First-principles data

## L10 GaTi in P4/mmm, No. 123, (001) in-plane biaxial strain of +2.4%
PBE results
mean atomic volume: 16.2 A^3/atom

## InBBi₂ in R3m, No. 160
PBEsol results
mean atomic volume: 26.4 A^3/atom